Computed values

Si5C3 (R3m) / HSE06 / formation energy 0.24 eV/atom